According to HSE06@PBE, thortveitite-type As2Cd2O7 in C2/m has a theoretical lowest direct bandgap of 3.789 eV.

At the HSE06@PBE level, AlGa2PAs2 in Imm2 shows a theoretical lowest direct bandgap of 1.840 eV.

According to RPBE, the (11-20) surface plane of Hg2Mg3S4Se in R3m (8.2 Å thick film) has a theoretical lowest direct bandgap of 1.717 eV.

At the HSE06@PBE level, Mg2O3Zn in Immm shows a theoretical lowest direct bandgap of 5.274 eV.

According to DFT-r2SCAN, the (11-20) surface plane of Al2AsInP2 in P3m1 (4.0 Å thick film) has a theoretical lowest direct bandgap of 2.487 eV.

At the HSE06@PBE level, the (11-20) surface of Cd2SeTe in P3m1 (8.9 Å film) shows a theoretical lowest direct bandgap of 2.169 eV.

At the r2SCAN+rVV10 level, ZnCl2 in R-3m shows a theoretical lowest direct bandgap of 4.971 eV.

At the DFT-r2SCAN level, the (100) surface plane of AgKS4Sb2 in C2 (10.2 Å thick film) shows a theoretical lowest direct bandgap of 1.698 eV.

When bulk Ga0.5In0.5As (alloy, F-43m) is measured, the band gap is 0.75 eV. According to DFT-r2SCAN, the (11-20) surface plane of CuPt-ordered As2GaIn in R3m (8.3 Å thick film) has a theoretical lowest direct bandgap of 1.366 eV.

As measured, O2Zr (tetragonal, P42/nmc) has a smallest direct gap of 5.87 eV (film, nanostructure, 5 nm layers in Al2O3 nanolaminate, Al2O3 absorption subtracted, optical transmission and reflection). At the RPBE level, the (100) surface plane of t-O2Zr (9.0 Å thick film) shows a theoretical lowest direct bandgap of 2.938 eV.

According to PBE0@PBE, the (10-10) surface plane of Al5GaN6 in P31m (4.7 Å thick film) has a theoretical lowest direct bandgap of 3.837 eV.

Measurements on bulk GaInO3 (β-Ga2O3 type, C2/m) find a band gap of 3.3 eV (approximate). According to PBE0@PBE, the (0001) surface plane of GaInO3 in R-3 (9.5 Å thick film) has a theoretical lowest direct bandgap of 3.936 eV.

According to DFT-PBE, the (100) surface plane of CsGaS2-mC16 in C2/c (10.7 Å thick film) has a theoretical lowest direct bandgap of 2.512 eV.

According to DFT-r2SCAN, the (001) surface plane of OSeZr in P213 (5.8 Å thick film) has a theoretical lowest direct bandgap of 2.205 eV.

Experimentally, bulk CaS (Fm-3m) has a smallest direct gap of 5.3 eV. At the DFT-PBE level, the (001) surface plane of rock-salt CaS (5.6 Å thick film) shows a theoretical lowest direct bandgap of 2.680 eV.

At the HSE06@PBE level, AsIn3P2 in P3m1 shows a theoretical lowest direct bandgap of 0.889 eV.